{"compound": "KMgHF2", "space_group": "Pmma", "method": "Pollmann-Büttner model on r²SCAN+rVV10, with the ions' screening", "binding energy of the direct exciton including lattice screening [eV]": 0.5499, "exciton radius for the direct transition with phonon screening [Å]": 3.3}
{"compound": "Be2B3C2N7", "space_group": "P1", "method": "Pollmann-Büttner model on r²SCAN+rVV10, with the ions' screening", "binding energy of the direct exciton including lattice screening [eV]": 0.2778, "exciton radius for the direct transition with phonon screening [Å]": 4.3}